First-principles data

Ba6AgN (R-3), neutral C in an interstitial position, 32 atoms per supercell / r2SCAN / greatest distance moved by any host atom 0.624 Å